Simulation summary

tetragonal S2 Se1 Te1 Zn4 (I4̄, No. 82) | DFT (PBEsol) | photon energy at which the absorption coefficient reaches 10 μm⁻¹: 2.873 eV | reflectivity at 589 nm: 25.59 % | RI at 589 nm: 3.034 | imaginary refractive index (589 nm): 0.191 | RI at 193 nm: 2.063 | imaginary refractive index (193 nm): 2.146
tetragonal Ge1 S1 Se1 (P4̄m2, No. 115), (2+2) SL | TASK | photon energy at which the absorption coefficient reaches 10 μm⁻¹: 3.807 eV | reflectivity at 589 nm: 19.32 % | RI at 589 nm: 2.568 | imaginary refractive index (589 nm): 0.035 | RI at 193 nm: 2.250 | imaginary refractive index (193 nm): 1.959
Al2SeSCl2 (Pm) | PBEsol+D3 | photon energy at which the absorption coefficient reaches 10 μm⁻¹: 4.282 eV | reflectivity at 589 nm: 13.91 % | RI at 589 nm: 2.190 | imaginary refractive index (589 nm): 0.000 | RI at 193 nm: 1.911 | imaginary refractive index (193 nm): 1.461
tetragonal Ge1 Hf1 O8 Zr2 (I4̄, No. 82), (1+1) SL | r2SCAN meta-GGA | photon energy at which the absorption coefficient reaches 10 μm⁻¹: 5.112 eV | reflectivity at 589 nm: 14.03 % | RI at 589 nm: 2.197 | imaginary refractive index (589 nm): 0.000 | RI at 193 nm: 2.744 | imaginary refractive index (193 nm): 0.903
ZrCuSiAs-type LaZnAsO | DFT (PBEsol) | photon energy at which the absorption coefficient reaches 10 μm⁻¹: 2.256 eV | reflectivity at 589 nm: 38.14 % | RI at 589 nm: 4.211 | imaginary refractive index (589 nm): 0.271 | RI at 193 nm: 1.365 | imaginary refractive index (193 nm): 1.991
rhombohedral zinc metasilicate (R3c, No. 161) | r2SCAN meta-GGA | photon energy at which the absorption coefficient reaches 10 μm⁻¹: 6.192 eV | reflectivity at 589 nm: 9.639 % | RI at 589 nm: 1.901 | imaginary refractive index (589 nm): 0.000 | RI at 193 nm: 2.201 | imaginary refractive index (193 nm): 0.179; vs experimental value: ZnSiO3 (amorphous): refractive index = 1.65 (at 589 nm)
tetragonal C1 Mg1 Zn1 (P4/nmm, No. 129), (3+3) SL | TM | photon energy at which the absorption coefficient reaches 10 μm⁻¹: 2.070 eV | reflectivity at 589 nm: 34.25 % | RI at 589 nm: 3.751 | imaginary refractive index (589 nm): 0.498 | RI at 193 nm: 1.930 | imaginary refractive index (193 nm): 2.487
tetragonal ordered Zr₀.₅Hf₀.₅O₂ (I4₁/a, No. 88) | HLE17 (remark: doubtful: a label or description may not fit the structure that was computed) | photon energy at which the absorption coefficient reaches 10 μm⁻¹: 4.860 eV | reflectivity at 589 nm: 14.81 % | RI at 589 nm: 2.251 | imaginary refractive index (589 nm): 0.000 | RI at 193 nm: 2.839 | imaginary refractive index (193 nm): 1.090
Cd3Hg3S4Se2 (P1), 2 + 2 superlattice | r2SCAN meta-GGA | photon energy at which the absorption coefficient reaches 10 μm⁻¹: 2.104 eV | reflectivity at 589 nm: 23.86 % | RI at 589 nm: 2.821 | imaginary refractive index (589 nm): 0.469 | RI at 193 nm: 1.934 | imaginary refractive index (193 nm): 1.609
monoclinic Ca1 Mg1 N3 P1 (Cm, No. 8), (1+1) SL | r2SCAN meta-GGA | photon energy at which the absorption coefficient reaches 10 μm⁻¹: 4.582 eV | reflectivity at 589 nm: 13.12 % | RI at 589 nm: 2.135 | imaginary refractive index (589 nm): 0.000 | RI at 193 nm: 2.505 | imaginary refractive index (193 nm): 0.871
orthorhombic Ga1 In1 P1 Sb1 (P222₁, No. 17) | HLE16 | photon energy at which the absorption coefficient reaches 10 μm⁻¹: 1.605 eV | reflectivity at 589 nm: 33.13 % | RI at 589 nm: 3.363 | imaginary refractive index (589 nm): 1.040 | RI at 193 nm: 1.175 | imaginary refractive index (193 nm): 2.265
Rb2Pb2AsBi (P3m1) | AM05 | photon energy at which the absorption coefficient reaches 10 μm⁻¹: 1.042 eV | reflectivity at 589 nm: 39.19 % | RI at 589 nm: 3.510 | imaginary refractive index (589 nm): 1.659 | RI at 193 nm: 0.778 | imaginary refractive index (193 nm): 1.425
monoclinic Cd2 S2 Se1 Te1 Zn2 (C2, No. 5), (1+1) SL | HSE06 hybrid DFT | photon energy at which the absorption coefficient reaches 10 μm⁻¹: 3.546 eV | reflectivity at 589 nm: 20.16 % | RI at 589 nm: 2.629 | imaginary refractive index (589 nm): 0.030 | RI at 193 nm: 2.510 | imaginary refractive index (193 nm): 1.759
monoclinic Pb1 S1 Se1 (P2/m, No. 10), (1+1) SL | HSE06 hybrid DFT | photon energy at which the absorption coefficient reaches 10 μm⁻¹: 1.662 eV | reflectivity at 589 nm: 25.32 % | RI at 589 nm: 2.903 | imaginary refractive index (589 nm): 0.562 | RI at 193 nm: 1.584 | imaginary refractive index (193 nm): 1.878
tetragonal Ga2 Se2 Te1 (I4₁md, No. 109) | r2SCAN meta-GGA | photon energy at which the absorption coefficient reaches 10 μm⁻¹: 2.813 eV | reflectivity at 589 nm: 24.61 % | RI at 589 nm: 2.969 | imaginary refractive index (589 nm): 0.004 | RI at 193 nm: 1.927 | imaginary refractive index (193 nm): 1.914
orthorhombic Ga4 S1 Se4 Te1 (Imm2, No. 44), (1+1) SL | r2SCAN meta-GGA | photon energy at which the absorption coefficient reaches 10 μm⁻¹: 3.029 eV | reflectivity at 589 nm: 21.85 % | RI at 589 nm: 2.756 | imaginary refractive index (589 nm): 0.003 | RI at 193 nm: 1.954 | imaginary refractive index (193 nm): 1.935
trigonal Br1 Cl1 H2 O2 Pb1 Sr1 (P3m1, No. 156), (1+1) SL | DD-RSH-CAM | photon energy at which the absorption coefficient reaches 10 μm⁻¹: 6.505 eV | reflectivity at 589 nm: 8.030 % | RI at 589 nm: 1.791 | imaginary refractive index (589 nm): 0.000 | RI at 193 nm: 2.548 | imaginary refractive index (193 nm): 0.049
tetragonal Ge2 Hf1 O8 Ti1 (I4̄, No. 82), (1+1) SL | r2SCAN meta-GGA | photon energy at which the absorption coefficient reaches 10 μm⁻¹: 3.175 eV | reflectivity at 589 nm: 16.44 % | RI at 589 nm: 2.364 | imaginary refractive index (589 nm): 0.000 | RI at 193 nm: 2.254 | imaginary refractive index (193 nm): 1.177
tetragonal O8 Si2 Sn1 Zr1 (I4̄, No. 82), (1+1) SL | r2SCAN meta-GGA | photon energy at which the absorption coefficient reaches 10 μm⁻¹: 4.479 eV | reflectivity at 589 nm: 11.78 % | RI at 589 nm: 2.045 | imaginary refractive index (589 nm): 0.000 | RI at 193 nm: 2.317 | imaginary refractive index (193 nm): 0.504
SrCdBiH (P4/nmm) | M08-SO | photon energy at which the absorption coefficient reaches 10 μm⁻¹: 3.849 eV | reflectivity at 589 nm: 24.83 % | imaginary refractive index (589 nm): 0.000 | RI at 193 nm: 2.201 | imaginary refractive index (193 nm): 3.162
cubic perovskite calcium titanate | r2SCAN meta-GGA | photon energy at which the absorption coefficient reaches 10 μm⁻¹: 3.187 eV | reflectivity at 589 nm: 18.47 % | RI at 589 nm: 2.507 | imaginary refractive index (589 nm): 0.000 | RI at 193 nm: 1.867; vs experimental value: CaTiO3 (perovskite, Pnma): refractive index = 2.38 (at 589 nm, mean index)
monoclinic Hf1 S2 Se6 Ti1 Zr2 (Pm, No. 6), (1+1) SL | r2SCAN0 (remark: doubtful: the result may have an error that comes from the set-up or the analysis) | photon energy at which the absorption coefficient reaches 10 μm⁻¹: 2.385 eV